Simulation summary

PET-OMat-S (machine-learned potential) predicts that monoclinic ordered Ta0.6Nb0.4C (C2/m, No. 12) has a lowest optical-branch frequency at the BZ center (negative for an imaginary mode) of 101.4 1/cm. DFT (LDA) predicts that ZnO (zinc oxide) (+4.5% [11-20]/[0001] shear strain) has a lowest optical-branch frequency at the BZ center (negative for an imaginary mode) of 93.80 1/cm. PET-OMAD-S (machine-learned potential) gives purple plague (AuAl2) (Fm-3m, No. 225) (uniaxially strained by +1% along [111], zero transverse strain) a lowest optical-branch frequency at the BZ center (negative for an imaginary mode) of 214.7 1/cm. PET-OMat-S (machine-learned potential) predicts that tetragonal InCoFe2 (P4/mmm, No. 123) has a lowest optical-branch frequency at the BZ center (negative for an imaginary mode) of 76.31 1/cm. PET-OMat-S (machine-learned potential) gives hexagonal GaTi2P3 (P-6m2, No. 187) a lowest optical-branch frequency at the BZ center (negative for an imaginary mode) of 102.5 1/cm. PET-MAD-S 1.6 (machine-learned potential) gives tetragonal CuMgPCl (I-4m2, No. 119) a lowest optical-branch frequency at the BZ center (negative for an imaginary mode) of 16.65 1/cm. GFN1-xTB (tight binding) predicts that InAs (indium arsenide) (+2% biaxial strain parallel to (110)) has a lowest optical-branch frequency at the BZ center (negative for an imaginary mode) of 217.4 1/cm. MACE-MPA-0+D3(BJ) (machine-learned potential) gives monoclinic NiRuSi2 (P21, No. 4) a lowest optical-branch frequency at the BZ center (negative for an imaginary mode) of 130.2 1/cm.